Calculated properties

Ge2S3 in R-3, ε_[0001] = +1%, uniaxial; r2SCAN+rVV10; mean strain normal to the load axis: -0.119 %
Al3NPAs in P3m1, ε_[1-100] = +1%, uniaxial; r2SCAN; mean strain normal to the load axis: -0.313 %
Pd4S in P-421c, -1% uniaxial strain along [110]; r2SCAN; mean strain normal to the load axis: 0.401 %
Mn2AlGe in I4mm, ε_[110] = +2%, uniaxial; r2SCAN; mean strain normal to the load axis: -0.414 %